| Crystal | Symmetry | Case | Method | Remark | Result |
|---|---|---|---|---|---|
| amorphous Ga-Zn oxide (Ga:Zn = 2:1) | - | Ga atom (bonded to 4 O; 3.38 Å from the defect) at an O vacancy (charge +2; the missing O was bonded to 2 Ga and 2 Zn; nearest metals Ga at 1.8 Å, Zn at 2.3 Å, Zn at 2.6 Å, Ga at 2.6 Å and Zn at 3.0 Å) | HSE06 on r2SCAN geometries | such values missed their lab check; a learned potential made the glass; includes a lasting rearrangement of the glass | quadrupole coupling C_Q of ⁷¹Ga -7.7 MHz |
| gas-phase electron-impact dissociative ionization Ga(NCO) + e⁻ → NCO⁺ + Ga + 2e⁻ | - | - | ωB97M-V//ωB97X-D3(BJ) | not checked against measurements | thermochemical threshold energy at 0 K 16.27 eV |
| NH2/NH-terminated β-Si3N4(0001) (6.0 NH2 nm⁻², 6.0 NH nm⁻²) | - | gain peak (mostly the symmetric C-H stretch of CH3 bonded to Si) in the infrared difference spectrum (after less before, reacting groups only, field normal to the surface, 20 cm-1 line width) of the step N-H* + SiMe2(NMe2)2 → N-SiMe2(NMe2)* + HNMe2, cell area 1.5 nm² | r2SCAN+rVV10 | such values missed their lab check in r2SCAN+rVV10; the product may have lower forms | harmonic wavenumber 2999 cm-1 |
| gas-phase reaction Sc(NEtMe)3 → Sc(NEtMe)2 + NEtMe | - | - | a collision-limit estimate on PBE0-D3(BJ) | not checked against measurements | log10 of an upper bound on the high-pressure rate constant in s⁻¹ (200 °C) -17.8; log10 of an upper bound on the high-pressure rate constant in s⁻¹ (300 °C) -11.1; log10 of an upper bound on the high-pressure rate constant in s⁻¹ (400 °C) -6.4 |
| a-HfO2 (6.7 OH/nm²) | - | reaction [C2H5S]* + HfCl4 → Cl* + [C2H5S]HfCl3 at a full inhibitor layer of ethanethiol (bound by EtSH + OH* → C2H5S* + H2O; 3.3 per nm²), less one molecule per cell,, 1.19 nm² supercell, gas pressure 10 Pa | transition-state theory on ωB97M-V//r2SCAN+rVV10 | not checked against measurements; from a constrained structure, not a true saddle; in the adsorbed product the ligand only bridges to the surface; one patch of a glass that a learned potential made; the true top may be higher; with estimated vibrations | log10 of the net rate per site in s⁻¹, ignoring competing reactions (150 °C) -7.9; log10 of the net rate per site in s⁻¹, ignoring competing reactions (250 °C) -3.1; log10 of the net rate per site in s⁻¹, ignoring competing reactions (350 °C) 0.6 |
| sinoite (Si2N2O) | - | (H(i)–Al(Si)) defect complex, charge -1, spin 1/2, about C1 symmetry, nucleus: Si with 1 O at 1.64 Å and 3 N at 1.68 to 1.74 Å, 3.1 Å from the atom with the most spin | DD-PBE0 on HSE06 geometries | this charge is never the stable one | net spin on the atom (in its Voronoi cell) 0.001 electrons |
| dissociative electron attachment to gas-phase SnF2 yielding F⁻ and SnF | - | - | PBE0-D3(BJ)//ωB97X-D3(BJ) | not checked against measurements | thermochemical threshold energy at 0 K 1.88 eV |
| F⁻ formation from gas-phase TiF2Cl⁻ by neutral loss of TiFCl | - | - | ωB97M-V//ωB97X-D3(BJ) | not checked against measurements; a ground state's spin is unsure | dissociation energy at 0 K 4.29 eV |
| wurtzite Al0.75Sc0.25N with Ga on 8.33% of the cation sites | - | (0001) film at -3% biaxial strain, one quasi-random Al32Sc12Ga4N48 cell, uniform polarization reversal through the layered hexagonal structure | GGA-PBEsol | - | spontaneous polarization (half the charge switched along c) 134.5 μC/cm² |
| O2_S substitutional complex in monolayer 1T-ZrS2 without substrate | - | - | r2SCAN+rVV10 | the same atoms are lower as another defect; a lower bound, as the guest's own compounds aren't counted; not checked against measurements | formation energy when neutral (Zr-rich, with O from O2 gas) -6.39 eV; formation energy when neutral (S-rich, with O from O2 gas) -3.79 eV |
| amorphous InGaZnO4 with 6.9 OH per nm² | - | reaction O-H* + O-BCl2* → (O)2BCl* + HCl (later ligand exchange; following O-H* + BCl3 → O-BCl2* + HCl; the grafted B is bonded to one O and one OH of the surface), 1.16 nm² cell | HSE06-D3(BJ)//r2SCAN+rVV10 | r2SCAN+rVV10 missed its lab check on barriers; a higher saddle may lie on the way; no saddle was found; one patch of a glass that a learned potential made | activation barrier (from the start of the path) 1.53 eV |
| 4H-SiC | - | (H(i)–C(Si)) defect complex, 4H polytype, charge 0, spin 1/2, on the hexagonal site of Si, about Cs symmetry, nucleus: Si with 4 C at 1.88 to 1.94 Å, 3.05 Å from the atom with the most spin, mean of 2 alike | DD-PBE0 on HSE06 geometries | - | net spin on the atom (in its Voronoi cell) 0.015 electrons |
| CH3CCH2N(CH3)CH3 adsorbate on the Al/Ni-terminated NiAl(110) facet | - | - | optB88-vdW//rev-vdW-DF2 | the same calculation in rev-vdW-DF2 missed its lab check | formation energy (against CH4(g), NH3(g) and H2(g)) 4.35 eV |
| clean (111) surface of copper | - | reaction C6H13S* + H2 → HexSH + H* at a full inhibitor layer of hexanethiol (bound by HexSH → C6H13S* + ½ H2; 6.1 per nm²), 1.48 nm² supercell | r2SCAN+rVV10 | - | H-S distance at the transition state (a bond that the reaction forms) 1.74 Å; H-H distance at the transition state (a bond that the reaction breaks) 0.98 Å; S-Cu distance at the transition state (a bond that the reaction breaks, shortest of 3) 2.32 Å; S-Cu distance at the transition state (a bond that the reaction breaks, longest of 3) 3.29 Å; lower bound on the transition state's imaginary frequency 745 cm-1; zero-point correction to the transition-state energy (relative to the separated reactants) 0.03 eV |
| AlTi | P4/mmm, no. 123 | randomly distributed Ti vacancies, 2.9 defects per 100 lattice sites, i.e. 6% of the Ti sublattice, static lattice, directionally averaged | LDA + Kubo-Greenwood on PBEsol geometries | not checked against measurements | residual resistivity 45.9 μΩ cm; residual resistivity per defect concentration 16 μΩ cm per % of sites |
| gas-phase reaction Sr(MeCp)2 → Sr(MeCp) + MeCp | - | - | a collision-limit estimate on PBE0-D3(BJ) | not checked against measurements | log10 of an upper bound on the high-pressure rate constant in s⁻¹ (200 °C) -18.6; log10 of an upper bound on the high-pressure rate constant in s⁻¹ (300 °C) -11.9; log10 of an upper bound on the high-pressure rate constant in s⁻¹ (400 °C) -7.1 |
| Cu(C2H6O2)(H2O)5²⁺ (aq) | - | octahedral, doublet, ligand bound by 1 alcohol OH, protonated at alcohol O and coordinated alcohol O; ligand, in any protonation state: ethylene glycol | B3LYP-D4/C-PCM with no outer waters | - | bond length from Cu to the ligand's alcohol OH 2.354 Å; shortest bond length from Cu to water 2.019 Å; longest bond length from Cu to water 2.296 Å |
| gas-phase reaction Al(N(CH3)2)2(Me-amd) → AlH(N(CH3)2)(Me-amd) + CH3NCH2 | - | Me-amd: N,N'-dimethylacetamidinate | rev-vdW-DF2//PBE0-D3(BJ) | not checked against measurements | reaction enthalpy at 298 K 152.1 kJ/mol |
| zinc-blende GaAs | F-43m | interstitial C | r²SCAN | - | Bader charge of the C atom (defect charge +1) -1.15 e; Bader charge of the C atom (defect charge -1) -1.23 e |
| sixth transition state in the aqueous cleavage of the Si-N bond of Si(NH2)3-NHSiF3 (a cluster model of silicon nitride) by water (helped by H3PO4) | - | 3 further explicit waters, etchant at 1 mol/L, associative path; at this point: Si-N breaks | ωB97M-V/SMD//B3LYP-D4 | - | Si-N Wiberg bond order (bond to the leaving group) 0.13; intrinsic atomic orbital charge on the central Si 1.79 e; intrinsic atomic orbital charge on the leaving N -1.04 e |
| dissociative ionization channel Ga(allyl)(g) + e⁻ → Ga(g) + allyl⁺(g) + 2 e⁻ | - | - | B2GP-PLYP-D3(BJ)//ωB97X-D3(BJ) | not checked against measurements | thermochemical threshold energy at 0 K 10.30 eV |
| 12.5% Ce-substituted polar orthorhombic ZrO2 (space group Pca21), clustered dopant configuration | - | relaxed lattice, Zr28Ce4O64 simulation cell | r2SCAN+rVV10 | - | volume per cation site 34.87 Å³; mean polar displacement of the anions from their fluorite sites 0.262 Å |
| the reaction cyclo[CH(SiH2)CHCHCHCH]* → (Cp)* + SiH2* on Sc/Si-terminated ScSi(010) (axes c < a < b) | - | - | rev-vdW-DF2 | this method missed its lab check; the program warned about an electronic state | activation barrier from the adsorbed reactant 0.27 eV |
| amorphous indium zinc oxide (1:2 In:Zn) with one O replaced by Cl | - | O site, original bond lengths 1.88 Å (Zn), 2.03 Å (In), 2.05 Å (In), Fermi energy at the CBM, relative to ½Cl2 and ½O2 | HSE | a learned potential made the glass; not checked against measurements; one site in one model; includes a lasting rearrangement of the glass | formation energy (charge +1) 1.52 eV |
| O vacancy occupied by two H in amorphous In-Ga oxide with In:Ga = 2:1 | - | site-averaged | r²SCAN | a learned potential made the glass; not checked against measurements; only 4 of 8 sites gave a value; in r2SCAN it would probably ionise first at some sites | lowest single-hop barrier (charge 0, from two H on metals to one H on metal and a hydroxyl) 1.32 eV |
| free pair of neutral helium and ruthenium atoms | - | lowest-energy electronic solution found, head-on encounter, energy as E_CM | scalar-relativistic r2SCAN | not checked against measurements | distance of closest approach (at 1 eV) 1.712 Å; distance of closest approach (at 3 eV) 1.344 Å; distance of closest approach (at 10 eV) 1.089 Å; distance of closest approach (at 30 eV) 0.864 Å; distance of closest approach (at 100 eV) 0.626 Å; distance of closest approach (at 300 eV) 0.4414 Å |
| c-C5H6 adsorbate on the (321) facet of Mo | - | - | RPBE//rev-vdW-DF2 | the same calculation in rev-vdW-DF2 missed its lab check | adsorption energy (negative if bound) -1.41 eV; formation energy (against CH4(g) and H2(g)) 5.09 eV |
| Sc-doped wurtzite AlN with Sc on 33.3% of cation sites | - | ε = +3% (biaxial), (0001) film, Al32Sc16N48 SQS supercell, collective wurtzite-to-wurtzite inversion via the layered-hexagonal geometry | r2SCAN+rVV10 | - | spontaneous polarization (half the charge switched along c) 85.9 μC/cm²; mean travel of the anions relative to the cations 0.795 Å; effective charge of an anion over its travel -3.15 e |
| bare Ru(0001) | - | reaction HfCp(NMe2)3 → Hf(C5H5)(NMe2)2* + NMe2* (HfCp(NMe2)3 = (cyclopentadienyl)tris(dimethylamido)hafnium) at a full inhibitor layer of 1,2,4-triazole (bound by triazole → C2H3N3*; 3.8 per nm²), less one molecule per cell,, 1.57 nm² cell | r2SCAN+rVV10 | an unconfirmed saddle | Bader charge of the reacting Ru atom at the transition state 0.25 e; Bader charge of the reacting Hf atom at the transition state 2.38 e; Bader charge of the reacting N atom at the transition state -1.05 e |
| amorphous In-Zn oxide (In:Zn = 1:5) | - | O atom (neighbours Zn at 1.90 Å (which has 4 O), Zn at 1.93 Å (4 O), In at 2.04 Å (4 O); 2.77 Å from the defect) at an O vacancy holding two H (charge 0; as two H on metals; the missing O was bonded to 3 In; nearest metals In at 2.0 Å, In at 2.3 Å, In at 2.8 Å, Zn at 3.5 Å and Zn at 3.6 Å) | HSE06 ΔSCF on r2SCAN geometries | not checked against measurements; a learned potential made the glass | core-level O 1s binding-energy shift (relative to its element's mean in the defect-free film) -0.27 eV |
| H2O + SiF3(OH) reaction yielding HF + SiF2(OH)2 in water | - | 1 molar in pure water, molecules treated as undissociated, explicit solvent omitted | ωB97M-V/C-PCM//B3LYP-D4 | checked against only a few measurements | Gibbs energy of reaction at 25 °C 17.2 kJ/mol |
| the reaction SiH4* → SiH3* + H* on Si-terminated C54-TiSi2(111) precovered with 8.8 Si per nm² | - | 1.36 nm² cell | RPBE//rev-vdW-DF2 | - | reverse activation barrier from the separately adsorbed products 1.48 eV; energy of the transition state relative to the gas-phase reactant 1.11 eV |